Calculated properties

compound	case	theory	remark	polar displacement in the film's middle as a share of the bulk's (along the bulk's direction) [%]	polar displacement of the cations relative to the anions in the film's middle (in-plane magnitude) [Å]	polar displacement of the cations relative to the anions in the film's middle (toward the positive face) [Å]
isolated slab with 4 metal-atom layers built from bulk ferroelectric Pca21 HfO2 in the (111) orientation	polar along c, both faces bare	r2SCAN+rVV10	not checked against measurements	73	0.214	0.065
isolated slab with 8 metal-atom layers built from bulk ferroelectric Pca21 ZrO2 in the (011) orientation	1×2 slab, polar c axis, 1 added F⁻ at the positive face and as many F on O sites at the negative face per 76 Å² cell	r2SCAN+rVV10	not checked against measurements; it may have no barrier to the lower form; only metastable	57	0.100	0.134
isolated slab with 6 metal-atom layers built from bulk ferroelectric Pca21 Hf0.5Zr0.5O2 in the (100) orientation	polar along c, Hf and Zr ordered in alternate layers, after adsorption of 1 HF on each face of the 26 Å² cell	r2SCAN+rVV10	not checked against measurements	94	0.272	0.006